Q: What does r2SCAN meta-GGA give for Y<sub>6</sub>CO<sub>2</sub>N<sub>2</sub> [#12] (remark: metallic, and in good metals electrons carry most of the heat)?
A: The Pugh's ratio B/G is 1.39, the P-wave velocity V<sub>P</sub> is 6.69 km s⁻¹, the S-wave velocity V<sub>S</sub> is 4.06 km s⁻¹, the v<sub>m</sub> is 4.48 km s⁻¹, the θ<sub>Debye</sub> is 526 K and the lower limit of lattice thermal conductivity is 1.3 W/m·K.

Q: What does r²SCAN+rVV10 give for monoclinic C3H3AgN2O3S [P21/c, #14]?
A: The Pugh's ratio B/G is 3.17, the P-wave velocity V<sub>P</sub> is 4.00 km s⁻¹, the S-wave velocity V<sub>S</sub> is 1.88 km s⁻¹, the v<sub>m</sub> is 2.12 km s⁻¹, the θ<sub>Debye</sub> is 288 K and the lower limit of lattice thermal conductivity is 0.90 W/m·K.

Task: estimate the r2SCAN meta-GGA result for La<sub>3</sub>FeSn [#221] (remark: metallic, and in good metals electrons carry most of the heat).
Answer: Pugh's ratio B/G 1.67, P-wave velocity V<sub>P</sub> 3.85 km s⁻¹, S-wave velocity V<sub>S</sub> 2.22 km s⁻¹, v<sub>m</sub> 2.47 km s⁻¹, θ<sub>Debye</sub> 240 K and lower limit of lattice thermal conductivity 0.49 W/m·K

Q: What does r2SCAN meta-GGA give for tetragonal PdRuLa2C [P4/mmm, #123] (remark: metallic, and in good metals electrons carry most of the heat)?
A: The Pugh's ratio B/G is 3.15, the P-wave velocity V<sub>P</sub> is 4.37 km s⁻¹, the S-wave velocity V<sub>S</sub> is 2.07 km s⁻¹, the v<sub>m</sub> is 2.33 km s⁻¹, the θ<sub>Debye</sub> is 248 K and the lower limit of lattice thermal conductivity is 0.61 W/m·K.

Task: estimate the r2SCAN meta-GGA result for Y2Pd6B [R-3m] (remark: metallic, and in good metals electrons carry most of the heat).
Answer: Pugh's ratio B/G 3.61, P-wave velocity V<sub>P</sub> 4.61 km s⁻¹, S-wave velocity V<sub>S</sub> 2.08 km s⁻¹, v<sub>m</sub> 2.34 km s⁻¹, θ<sub>Debye</sub> 276 K and lower limit of lattice thermal conductivity 0.76 W/m·K

Q: What does r2SCAN meta-GGA give for La<sub>4</sub>Rh<sub>2</sub>Ir [#43] (remark: metallic, and in good metals electrons carry most of the heat)?
A: The Pugh's ratio B/G is 3.54, the P-wave velocity V<sub>P</sub> is 3.19 km s⁻¹, the S-wave velocity V<sub>S</sub> is 1.45 km s⁻¹, the v<sub>m</sub> is 1.63 km s⁻¹, the θ<sub>Debye</sub> is 159 K and the lower limit of lattice thermal conductivity is 0.36 W/m·K.

Q: What does r2SCAN meta-GGA give for K<sub>2</sub>TiSi<sub>3</sub>O<sub>9</sub> [#146]?
A: The Pugh's ratio B/G is 1.14, the P-wave velocity V<sub>P</sub> is 6.26 km s⁻¹, the S-wave velocity V<sub>S</sub> is 3.98 km s⁻¹, the v<sub>m</sub> is 4.38 km s⁻¹, the θ<sub>Debye</sub> is 536 K and the lower limit of lattice thermal conductivity is 1.3 W/m·K.

Q: What does r2SCAN meta-GGA give for C14 SmOs<sub>2</sub> (remark: metallic, and in good metals electrons carry most of the heat)?
A: The Pugh's ratio B/G is 5.01, the P-wave velocity V<sub>P</sub> is 4.13 km s⁻¹, the S-wave velocity V<sub>S</sub> is 1.64 km s⁻¹, the v<sub>m</sub> is 1.86 km s⁻¹, the θ<sub>Debye</sub> is 210 K and the lower limit of lattice thermal conductivity is 0.59 W/m·K.

Task: estimate the r2SCAN meta-GGA result for Ba2Pt6AlSi [R-3m] (remark: metallic, and in good metals electrons carry most of the heat).
Answer: Pugh's ratio B/G 4.02, P-wave velocity V<sub>P</sub> 3.65 km s⁻¹, S-wave velocity V<sub>S</sub> 1.58 km s⁻¹, v<sub>m</sub> 1.78 km s⁻¹, θ<sub>Debye</sub> 191 K and lower limit of lattice thermal conductivity 0.49 W/m·K

Q: What does r2SCAN meta-GGA give for Ti<sub>4</sub>TaNb<sub>2</sub> [#2] (remark: metallic, and in good metals electrons carry most of the heat)?
A: The Pugh's ratio B/G is 3.45, the P-wave velocity V<sub>P</sub> is 5.01 km s⁻¹, the S-wave velocity V<sub>S</sub> is 2.29 km s⁻¹, the v<sub>m</sub> is 2.58 km s⁻¹, the θ<sub>Debye</sub> is 296 K and the lower limit of lattice thermal conductivity is 0.79 W/m·K.

Q: What does r2SCAN meta-GGA give for ZrPd6Ag [P4/mmm] (remark: metallic, and in good metals electrons carry most of the heat)?
A: The Pugh's ratio B/G is 3.13, the P-wave velocity V<sub>P</sub> is 4.64 km s⁻¹, the S-wave velocity V<sub>S</sub> is 2.20 km s⁻¹, the v<sub>m</sub> is 2.47 km s⁻¹, the θ<sub>Debye</sub> is 293 K and the lower limit of lattice thermal conductivity is 0.80 W/m·K.

Task: estimate the r2SCAN meta-GGA result for ordered Ta<sub>0.2</sub>Nb<sub>0.8</sub>Rh [#123] (remark: metallic, and in good metals electrons carry most of the heat).
Answer: Pugh's ratio B/G 2.91, P-wave velocity V<sub>P</sub> 5.56 km s⁻¹, S-wave velocity V<sub>S</sub> 2.70 km s⁻¹, v<sub>m</sub> 3.03 km s⁻¹, θ<sub>Debye</sub> 361 K and lower limit of lattice thermal conductivity 0.98 W/m·K